Relaxed structures from a DFT study of a Si vacancy near the interface of pseudomorphic Si0.5Ge0.5 on Si(001)

They can include metastable forms and reference structures, such as a clean host or a free molecule. Learned potentials proposed many of the starting structures, and made any amorphous part.

A periodic cell (Ge60Si179, charge -4), relaxed in r2SCAN:
239
Lattice="12.174 0 0 0 12.174 0 0 0 33.1968" pbc="T T T"
Ge 7.903 0.613 0.685
Si 11.584 1.839 0.663
Si 3.036 3.042 0.719
Si 6.663 4.286 0.662
Ge 10.334 5.49 0.658
Ge 1.821 6.69 0.709
Si 5.453 7.987 0.68
Ge 9.109 9.181 0.695
Ge 0.621 10.331 0.692
Si 4.26 11.592 0.719
Ge 6.064 6.127 2.047
Ge 0.021 0.04 2.107
Si 3.645 1.226 2.108
Ge 7.24 2.469 2.103
Ge 10.988 3.644 2.095
Si 2.404 4.831 2.107
Ge 9.778 7.334 2.128
Si 1.22 8.515 2.125
Si 4.887 9.781 2.095
Si 8.475 10.976 2.126
Si 1.861 0.624 3.516
Si 5.439 1.798 3.516
Ge 9.12 3.049 3.521
Si 0.62 4.266 3.519
Ge 4.222 5.483 3.5
Ge 7.892 6.738 3.526
Si 11.631 7.888 3.52
Ge 3.054 9.159 3.513
Si 6.68 10.37 3.511
Ge 10.317 11.565 3.507
Si 6.078 0.003 4.902
Ge 1.216 2.432 4.946
Ge 4.858 3.623 4.945
Si 0.019 6.068 4.888
Si 3.645 7.31 4.905
Si 7.285 8.57 4.901
Ge 10.991 9.706 4.911
Si 2.465 11.01 4.909
Ge 9.72 1.215 4.995
Ge 8.492 4.878 4.969
Si 7.849 0.609 6.336
Ge 1.842 6.657 6.317
Ge 5.476 7.899 6.298
Ge 9.122 9.086 6.334
Ge 0.648 10.416 6.342
Si 4.27 11.594 6.284
Si 11.572 1.811 6.385
Si 3.033 3.053 6.37
Si 6.685 4.214 6.362
Ge 10.393 5.476 6.357
Si 7.262 2.406 7.724
Si 10.989 3.619 7.736
Ge 4.857 9.771 7.713
Ge 8.552 10.981 7.739
Si 0.007 0.03 7.799
Ge 3.657 1.21 7.751
Si 2.463 4.844 7.756
Ge 6.088 6.043 7.767
Si 9.721 7.273 7.774
Ge 1.205 8.516 7.751
Ge 9.129 3.001 9.091
Si 7.931 6.674 9.145
Si 1.823 0.609 9.173
Si 5.487 1.849 9.156
Ge 0.631 4.225 9.169
Si 4.25 5.427 9.162
Ge 11.532 7.888 9.2
Ge 3.043 9.135 9.194
Ge 6.706 10.349 9.171
Si 10.386 11.53 9.162
Si 4.84 3.623 10.549
Ge 8.527 4.848 10.545
Si 2.412 10.983 10.548
Ge 6.112 0.047 10.593
Ge 9.74 1.166 10.569
Si 1.27 2.4 10.586
Si 0.045 6.058 10.583
Ge 3.67 7.241 10.601
Ge 7.318 8.472 10.591
Si 10.918 9.731 10.58
Si 7.941 0.594 12.031
Ge 11.61 1.788 11.989
Si 3.062 3.022 11.976
Ge 6.674 4.193 11.978
Ge 10.393 5.461 11.979
Si 1.837 6.603 11.991
Si 5.498 7.851 12.002
Si 9.131 9.144 11.994
Ge 0.6 10.342 11.952
Ge 4.223 11.579 11.973
Si 3.662 1.236 13.378
Si 7.34 2.395 13.403
Si 2.453 4.81 13.397
Ge 9.692 7.291 13.411
Ge 1.231 8.454 13.352
Ge 4.896 9.699 13.364
Si 8.563 10.949 13.379
Si 12.171 12.133 13.4
Ge 10.989 3.625 13.456
Ge 6.062 6.036 13.45
Ge 1.837 0.594 14.762
Ge 5.495 1.795 14.812
Si 9.111 3.039 14.8
Si 0.683 4.221 14.821
Si 4.23 5.387 14.846
Si 7.907 6.595 14.85
Ge 11.562 7.912 14.822
Ge 3.071 9.042 14.816
Ge 6.74 10.349 14.802
Si 10.37 11.532 14.767
Ge 9.737 1.194 16.165
Ge 0.03 6.035 16.22
Si 3.665 7.206 16.213
Ge 7.317 8.449 16.218
Si 10.952 9.756 16.196
Ge 2.451 10.926 16.211
Si 6.096 12.145 16.239
Ge 1.301 2.415 16.282
Si 4.89 3.608 16.259
Si 8.491 4.779 16.251
Si 7.917 0.597 17.591
Si 11.566 1.813 17.581
Si 10.328 5.435 17.574
Si 1.874 6.643 17.617
Si 5.46 7.824 17.594
Si 9.162 9.123 17.579
Si 0.586 10.332 17.579
Si 4.279 11.533 17.605
Si 3.187 2.918 17.727
Si 6.7 4.105 17.689
Si 10.957 3.638 18.938
Si 9.744 7.287 18.919
Si 1.23 8.499 18.931
Si 4.898 9.69 18.916
Si 8.49 10.931 18.919
Si 12.156 12.164 18.934
Si 2.498 4.804 18.972
Si 6.095 6.006 18.955
Si 7.215 2.224 19.146
Si 3.861 1.077 19.165
Si 1.833 0.578 20.259
Si 9.116 3.057 20.269
Si 0.623 4.243 20.286
Si 7.887 6.771 20.283
Si 11.563 7.911 20.28
Si 3.063 9.107 20.282
Si 6.585 10.627 20.27
Si 10.307 11.595 20.277
Si 4.331 5.313 20.359
Si 5.766 0.923 20.969
Si 1.243 2.418 21.639
Si 8.493 4.909 21.627
Si 0.002 6.085 21.635
Si 3.679 7.242 21.622
Si 7.24 8.688 21.564
Si 10.931 9.761 21.619
Si 2.431 10.952 21.645
Si 9.72 1.261 21.655
Si 4.973 3.368 21.656
Si 7.708 0.76 22.763
Si 4.331 11.798 22.754
Si 11.567 1.853 22.982
Si 3.06 3.08 22.999
Si 6.665 4.309 22.998
Si 10.326 5.513 22.979
Si 1.826 6.72 22.985
Si 5.469 7.997 22.957
Si 9.072 9.201 22.954
Si 0.584 10.37 22.977
Si 4.862 9.914 24.193
Si 8.415 11.1 24.201
Si 12.154 0.029 24.34
Si 3.619 1.235 24.326
Si 7.312 2.482 24.325
Si 10.946 3.685 24.341
Si 2.423 4.901 24.343
Si 6.076 6.163 24.322
Si 9.71 7.365 24.315
Si 1.204 8.557 24.331
Si 3.063 9.228 25.618
Si 6.667 10.418 25.629
Si 10.267 11.625 25.627
Si 1.806 0.645 25.701
Si 5.463 1.87 25.666
Si 9.119 3.081 25.703
Si 0.594 4.306 25.701
Si 4.255 5.532 25.685
Si 7.9 6.744 25.692
Si 11.541 7.959 25.684
Si 6.068 0.045 27.031
Si 4.861 3.692 27.039
Si 3.645 7.384 27.006
Si 7.281 8.59 27.017
Si 10.908 9.802 27.015
Si 2.418 10.994 27.043
Si 9.724 1.251 27.052
Si 1.2 2.475 27.056
Si 8.51 4.912 27.054
Si 12.151 6.135 27.054
Si 7.89 0.642 28.406
Si 11.552 1.858 28.416
Si 3.036 3.087 28.407
Si 6.682 4.293 28.412
Si 10.332 5.517 28.421
Si 1.821 6.76 28.388
Si 5.465 7.958 28.388
Si 9.102 9.177 28.4
Si 0.579 10.392 28.386
Si 4.247 11.603 28.402
Si -0.001 0.035 29.775
Si 3.64 1.254 29.77
Si 7.286 2.461 29.779
Si 10.943 3.684 29.779
Si 2.429 4.923 29.759
Si 6.066 6.125 29.762
Si 9.711 7.346 29.77
Si 1.194 8.572 29.762
Si 4.855 9.772 29.76
Si 8.504 10.996 29.776
Si 1.828 0.634 31.149
Si 5.457 1.855 31.146
Si 9.118 3.064 31.14
Si 0.611 4.289 31.128
Si 4.249 5.514 31.145
Si 7.885 6.728 31.135
Si 11.547 7.949 31.123
Si 3.032 9.166 31.13
Si 6.673 10.377 31.133
Si 10.345 11.6 31.129
Si 6.046 0.016 32.5
Si 9.758 1.245 32.503
Si 1.227 2.465 32.509
Si 4.835 3.675 32.517
Si 8.472 4.883 32.487
Si 12.167 6.118 32.467
Si 3.654 7.347 32.502
Si 7.266 8.55 32.498
Si 10.947 9.772 32.481
Si 2.465 10.985 32.511

A periodic cell (Ge60Si179, charge -4), relaxed in r2SCAN:
239
Lattice="12.174 0 0 0 12.174 0 0 0 33.1968" pbc="T T T"
Ge 7.916 0.579 0.685
Si 11.595 1.801 0.668
Si 3.051 3.007 0.726
Si 6.684 4.247 0.663
Ge 10.353 5.454 0.659
Ge 1.84 6.655 0.712
Si 5.474 7.948 0.682
Ge 9.123 9.145 0.692
Ge 0.632 10.292 0.69
Si 4.274 11.558 0.722
Ge 6.079 6.092 2.049
Ge 0.029 0.006 2.108
Si 3.655 1.195 2.112
Ge 7.252 2.436 2.107
Ge 10.999 3.613 2.098
Si 2.416 4.801 2.111
Ge 9.789 7.303 2.127
Si 1.23 8.485 2.125
Si 4.898 9.749 2.094
Si 8.484 10.945 2.123
Si 1.863 0.612 3.517
Si 5.443 1.787 3.519
Ge 9.125 3.04 3.524
Si 0.625 4.255 3.521
Ge 4.229 5.472 3.502
Ge 7.898 6.727 3.528
Si 11.636 7.877 3.521
Ge 3.057 9.149 3.512
Si 6.684 10.36 3.511
Ge 10.318 11.554 3.508
Ge 1.217 2.427 4.948
Ge 4.857 3.616 4.949
Si 0.019 6.062 4.89
Si 3.643 7.305 4.904
Si 7.284 8.564 4.899
Ge 10.992 9.701 4.911
Si 2.466 11.005 4.91
Si 6.079 12.171 4.904
Ge 9.722 1.21 4.997
Ge 8.491 4.872 4.972
Si 7.843 0.626 6.337
Ge 1.837 6.669 6.319
Ge 5.467 7.914 6.296
Ge 9.116 9.1 6.331
Ge 0.642 10.432 6.343
Si 4.264 11.609 6.286
Si 11.568 1.828 6.387
Si 3.026 3.066 6.374
Si 6.677 4.229 6.365
Ge 10.387 5.49 6.358
Si 7.253 2.426 7.728
Si 10.979 3.639 7.739
Ge 1.195 8.535 7.749
Ge 4.847 9.79 7.712
Ge 8.544 11.001 7.735
Si 0.003 0.054 7.8
Ge 3.65 1.229 7.757
Si 2.451 4.861 7.761
Ge 6.07 6.064 7.766
Si 9.708 7.292 7.771
Ge 9.114 3.04 9.093
Si 7.908 6.715 9.137
Si 1.812 0.648 9.182
Si 5.473 1.891 9.163
Ge 0.613 4.262 9.176
Si 4.229 5.467 9.169
Ge 11.514 7.925 9.195
Ge 3.025 9.176 9.194
Ge 6.692 10.391 9.166
Si 10.374 11.57 9.154
Ge 8.497 4.897 10.539
Ge 6.097 0.088 10.594
Ge 9.724 1.205 10.565
Si 1.256 2.446 10.598
Si 4.822 3.669 10.559
Si 0.017 6.102 10.584
Ge 3.642 7.289 10.607
Ge 7.301 8.519 10.584
Si 10.905 9.777 10.571
Si 2.395 11.023 10.555
Si 7.922 0.652 12.031
Ge 11.587 1.835 11.989
Si 3.041 3.094 11.993
Ge 6.651 4.261 11.988
Ge 10.349 5.533 11.972
Si 1.796 6.674 11.998
Si 5.476 7.919 11.992
Si 9.111 9.218 11.978
Ge 0.576 10.39 11.956
Ge 4.204 11.637 11.976
Si 12.143 0.005 13.403
Si 3.639 1.298 13.379
Si 7.319 2.457 13.402
Ge 10.941 3.69 13.423
Si 2.427 4.901 13.407
Ge 6.045 6.125 13.449
Ge 9.668 7.385 13.4
Ge 1.183 8.516 13.384
Ge 4.875 9.76 13.368
Si 8.54 11.011 13.38
Ge 1.811 0.648 14.755
Ge 5.472 1.869 14.81
Si 9.088 3.105 14.799
Si 0.614 4.316 14.779
Si 7.886 6.733 14.842
Ge 3.047 9.105 14.816
Ge 6.718 10.421 14.807
Si 10.341 11.589 14.778
Si 4.208 5.526 14.852
Ge 11.493 8.007 14.867
Si 6.069 0.043 16.241
Ge 9.711 1.252 16.17
Ge 1.208 2.504 16.201
Si 4.86 3.723 16.204
Si 8.501 4.913 16.184
Ge 12.161 6.107 16.221
Ge 2.425 10.978 16.208
Si 3.676 7.338 16.282
Ge 7.287 8.559 16.274
Si 10.859 9.845 16.276
Si 7.897 0.643 17.596
Si 11.547 1.86 17.584
Si 3.07 3.08 17.58
Si 6.684 4.342 17.566
Si 10.291 5.516 17.595
Si 1.837 6.723 17.599
Si 0.564 10.378 17.579
Si 4.259 11.576 17.6
Si 5.444 8.061 17.719
Si 9.045 9.286 17.725
Si 0.004 0.03 18.936
Si 3.686 1.248 18.918
Si 7.266 2.484 18.906
Si 10.924 3.681 18.941
Si 2.446 4.885 18.942
Si 1.193 8.541 18.931
Si 6.079 6.159 18.955
Si 9.691 7.371 18.952
Si 4.949 9.95 19.156
Si 8.317 11.103 19.163
Si 1.862 0.59 20.271
Si 5.59 1.544 20.269
Si 9.094 3.076 20.288
Si 0.61 4.255 20.279
Si 4.298 5.405 20.302
Si 7.852 6.87 20.343
Si 11.548 7.923 20.291
Si 3.041 9.123 20.263
Si 10.337 11.608 20.267
Si 6.405 11.255 20.976
Si 1.238 2.412 21.624
Si 4.938 3.482 21.572
Si 8.492 4.944 21.622
Si 0.002 6.083 21.636
Si 3.679 7.274 21.628
Si 10.927 9.756 21.637
Si 2.447 10.919 21.65
Si 9.734 1.229 21.652
Si 7.205 8.809 21.656
Si 7.842 0.376 22.766
Si 4.464 11.417 22.761
Si 11.585 1.807 22.982
Si 3.101 2.972 22.955
Si 6.709 4.181 22.962
Si 10.35 5.455 22.986
Si 1.851 6.661 22.981
Si 5.511 7.87 22.996
Si 9.116 9.096 23.003
Si 0.604 10.323 22.981
Si 3.758 1.073 24.201
Si 7.317 2.262 24.2
Si 10.968 3.62 24.337
Si 2.467 4.808 24.316
Si 6.096 6.013 24.323
Si 9.754 7.273 24.346
Si 1.227 8.49 24.339
Si 4.865 9.694 24.324
Si 8.556 10.938 24.334
Si 0.017 12.146 24.342
Si 1.906 0.553 25.625
Si 5.508 1.754 25.629
Si 9.114 2.946 25.627
Si 0.635 4.221 25.684
Si 4.277 5.425 25.693
Si 7.922 6.637 25.687
Si 11.582 7.873 25.705
Si 3.058 9.092 25.698
Si 6.713 10.301 25.67
Si 10.37 11.532 25.708
Si 1.266 2.377 27.013
Si 4.895 3.578 27.019
Si 8.527 4.785 27.015
Si 3.662 7.257 27.049
Si 7.315 8.476 27.041
Si 2.452 10.923 27.044
Si 6.106 12.126 27.033
Si 9.759 1.181 27.054
Si 0.025 6.042 27.056
Si 10.975 9.703 27.064
Si 7.923 0.569 28.406
Si 11.604 1.79 28.392
Si 3.071 3 28.398
Si 6.708 4.203 28.399
Si 10.355 5.417 28.39
Si 1.844 6.66 28.423
Si 5.49 7.868 28.406
Si 9.138 9.089 28.412
Si 0.631 10.322 28.415
Si 4.28 11.531 28.405
Si 3.666 1.18 29.774
Si 7.314 2.387 29.779
Si 10.985 3.609 29.768
Si 2.461 4.829 29.772
Si 6.094 6.036 29.764
Si 9.742 7.25 29.759
Si 1.237 8.498 29.778
Si 4.882 9.699 29.763
Si 8.53 10.922 29.775
Si 0.025 12.148 29.776
Si 5.48 1.798 31.148
Si 9.149 3.005 31.131
Si 0.635 4.224 31.136
Si 7.911 6.66 31.132
Si 11.57 7.883 31.118
Si 3.064 9.106 31.143
Si 6.696 10.32 31.133
Si 10.365 11.545 31.127
Si 1.849 0.58 31.153
Si 4.276 5.446 31.151
Si 9.777 1.193 32.502
Si 1.246 2.409 32.52
Si 4.859 3.617 32.525
Si 8.499 4.824 32.485
Si 0.019 6.063 32.469
Si 3.682 7.288 32.508
Si 7.288 8.492 32.493
Si 10.964 9.715 32.474
Si 2.483 10.933 32.515
Si 6.064 12.136 32.501

A periodic cell (Ge60Si179, charge -3, net moment 1 μB), relaxed in r2SCAN:
239
Lattice="12.174 0 0 0 12.174 0 0 0 33.1968" pbc="T T T"
Ge 7.914 0.579 0.686
Si 11.594 1.801 0.669
Si 3.05 3.007 0.726
Si 6.683 4.247 0.664
Ge 10.352 5.454 0.659
Ge 1.839 6.655 0.71
Si 5.473 7.947 0.682
Ge 9.121 9.145 0.693
Ge 0.63 10.292 0.691
Si 4.272 11.557 0.722
Ge 6.08 6.093 2.05
Ge 0.028 0.006 2.109
Si 3.655 1.195 2.112
Ge 7.253 2.438 2.107
Ge 10.999 3.614 2.098
Si 2.417 4.803 2.111
Ge 9.79 7.303 2.126
Si 1.231 8.484 2.123
Si 4.897 9.749 2.094
Si 8.484 10.946 2.123
Si 1.862 0.611 3.516
Si 5.444 1.788 3.52
Ge 9.126 3.039 3.524
Si 0.626 4.255 3.522
Ge 4.229 5.472 3.501
Ge 7.899 6.726 3.528
Si 11.636 7.876 3.52
Ge 3.057 9.147 3.511
Si 6.683 10.36 3.511
Ge 10.318 11.553 3.509
Ge 1.219 2.427 4.948
Ge 4.858 3.617 4.949
Si 0.02 6.063 4.892
Si 3.645 7.304 4.905
Si 7.285 8.563 4.9
Ge 10.993 9.7 4.912
Si 2.466 11.004 4.91
Si 6.079 12.171 4.905
Ge 9.722 1.21 4.996
Ge 8.492 4.872 4.971
Si 7.844 0.626 6.337
Ge 1.838 6.669 6.319
Ge 5.468 7.913 6.296
Ge 9.117 9.1 6.33
Ge 0.642 10.43 6.343
Si 4.263 11.607 6.287
Si 11.569 1.826 6.386
Si 3.029 3.065 6.374
Si 6.678 4.229 6.364
Ge 10.388 5.488 6.357
Si 7.254 2.426 7.729
Si 10.981 3.638 7.739
Ge 1.197 8.535 7.749
Ge 4.848 9.79 7.712
Ge 8.545 11 7.735
Si 0.004 0.053 7.798
Ge 3.652 1.228 7.758
Si 2.453 4.861 7.761
Ge 6.071 6.064 7.766
Si 9.711 7.291 7.769
Ge 9.116 3.039 9.095
Si 7.91 6.714 9.137
Si 1.813 0.645 9.181
Si 5.475 1.889 9.164
Ge 0.615 4.26 9.176
Si 4.231 5.467 9.17
Ge 11.516 7.924 9.194
Ge 3.027 9.174 9.194
Ge 6.692 10.39 9.166
Si 10.374 11.569 9.154
Ge 8.5 4.897 10.539
Ge 6.098 0.086 10.594
Ge 9.726 1.205 10.566
Si 1.258 2.445 10.598
Si 4.824 3.669 10.56
Si 0.019 6.102 10.583
Ge 3.644 7.289 10.607
Ge 7.303 8.519 10.582
Si 10.907 9.776 10.57
Si 2.397 11.022 10.556
Si 7.924 0.65 12.03
Ge 11.588 1.834 11.989
Si 3.043 3.093 11.993
Ge 6.653 4.26 11.987
Ge 10.352 5.532 11.971
Si 1.797 6.673 11.998
Si 5.478 7.918 11.99
Si 9.113 9.216 11.977
Ge 0.577 10.39 11.956
Ge 4.205 11.635 11.976
Si 12.144 0.004 13.403
Si 3.64 1.296 13.379
Si 7.32 2.456 13.401
Ge 10.944 3.689 13.423
Si 2.429 4.901 13.407
Ge 6.048 6.125 13.449
Ge 9.67 7.384 13.399
Ge 1.184 8.516 13.385
Ge 4.877 9.759 13.367
Si 8.542 11.01 13.38
Ge 1.812 0.647 14.756
Ge 5.474 1.868 14.809
Si 9.09 3.104 14.798
Si 0.616 4.315 14.78
Si 7.887 6.732 14.842
Ge 3.048 9.105 14.815
Ge 6.719 10.42 14.807
Si 10.342 11.588 14.778
Si 4.21 5.526 14.852
Ge 11.494 8.006 14.868
Si 6.071 0.042 16.24
Ge 9.713 1.252 16.169
Ge 1.21 2.503 16.202
Si 4.861 3.722 16.203
Si 8.503 4.912 16.184
Ge 12.163 6.106 16.221
Ge 2.427 10.978 16.207
Si 3.678 7.338 16.281
Ge 7.288 8.558 16.273
Si 10.86 9.845 16.276
Si 7.898 0.643 17.595
Si 11.547 1.86 17.584
Si 3.071 3.079 17.58
Si 6.685 4.341 17.566
Si 10.292 5.516 17.595
Si 1.838 6.723 17.599
Si 0.566 10.377 17.578
Si 4.26 11.576 17.599
Si 5.445 8.061 17.718
Si 9.046 9.286 17.725
Si 0.004 0.029 18.935
Si 3.687 1.248 18.918
Si 7.266 2.484 18.905
Si 10.924 3.681 18.941
Si 2.447 4.885 18.942
Si 1.194 8.541 18.931
Si 6.08 6.159 18.955
Si 9.691 7.371 18.952
Si 4.949 9.95 19.157
Si 8.317 11.103 19.163
Si 1.861 0.59 20.271
Si 5.59 1.543 20.269
Si 9.094 3.076 20.287
Si 0.609 4.255 20.279
Si 4.298 5.405 20.302
Si 7.852 6.87 20.343
Si 11.549 7.924 20.291
Si 3.041 9.123 20.264
Si 10.337 11.608 20.267
Si 6.405 11.255 20.974
Si 1.237 2.412 21.624
Si 4.938 3.481 21.573
Si 8.492 4.944 21.622
Si 0.002 6.083 21.636
Si 3.679 7.274 21.628
Si 10.926 9.756 21.637
Si 9.733 1.23 21.651
Si 7.204 8.81 21.657
Si 2.445 10.92 21.65
Si 7.84 0.377 22.765
Si 4.463 11.418 22.761
Si 11.583 1.807 22.982
Si 3.099 2.972 22.955
Si 6.708 4.181 22.963
Si 10.349 5.455 22.986
Si 1.85 6.662 22.981
Si 5.51 7.871 22.996
Si 9.115 9.097 23.003
Si 0.603 10.324 22.981
Si 3.757 1.073 24.201
Si 7.315 2.262 24.201
Si 10.967 3.621 24.337
Si 2.466 4.809 24.316
Si 6.095 6.014 24.323
Si 9.752 7.273 24.346
Si 1.225 8.491 24.339
Si 4.863 9.695 24.325
Si 8.554 10.94 24.334
Si 0.014 12.147 24.342
Si 1.904 0.553 25.624
Si 5.506 1.755 25.63
Si 9.113 2.946 25.628
Si 0.633 4.221 25.684
Si 4.275 5.426 25.693
Si 7.92 6.638 25.687
Si 11.58 7.874 25.705
Si 3.055 9.093 25.698
Si 6.71 10.302 25.67
Si 10.367 11.533 25.708
Si 1.265 2.378 27.013
Si 4.893 3.579 27.019
Si 8.526 4.787 27.015
Si 3.66 7.258 27.049
Si 7.313 8.477 27.041
Si 2.45 10.924 27.045
Si 6.104 12.127 27.033
Si 9.757 1.182 27.055
Si 0.023 6.043 27.056
Si 10.973 9.704 27.064
Si 7.921 0.57 28.407
Si 11.603 1.79 28.392
Si 3.069 3.001 28.398
Si 6.706 4.204 28.399
Si 10.353 5.418 28.39
Si 1.842 6.66 28.424
Si 5.488 7.869 28.405
Si 9.135 9.09 28.412
Si 0.629 10.322 28.415
Si 4.278 11.532 28.405
Si 3.664 1.181 29.774
Si 7.312 2.389 29.78
Si 10.984 3.61 29.767
Si 2.459 4.83 29.772
Si 6.093 6.037 29.764
Si 9.741 7.252 29.76
Si 1.235 8.498 29.777
Si 4.88 9.7 29.763
Si 8.529 10.923 29.776
Si 0.023 12.148 29.777
Si 5.478 1.799 31.149
Si 9.148 3.005 31.13
Si 0.634 4.225 31.136
Si 7.91 6.661 31.132
Si 11.568 7.884 31.119
Si 3.062 9.106 31.143
Si 6.694 10.32 31.133
Si 10.364 11.546 31.128
Si 1.847 0.58 31.153
Si 4.275 5.447 31.15
Si 9.775 1.194 32.504
Si 1.245 2.41 32.52
Si 4.858 3.619 32.526
Si 8.499 4.824 32.486
Si 0.018 6.064 32.469
Si 3.681 7.29 32.507
Si 7.287 8.493 32.493
Si 10.963 9.716 32.476
Si 2.482 10.933 32.516
Si 6.064 12.137 32.502
